According to DFT (r2SCAN), MgAgAlSe<sub>3</sub> [Cm] has a speed of sound (shear waves, polycrystal) of 1.971 km/s and a Debye temperature Θ<sub>D</sub> from the average sound velocity of 225.4 K.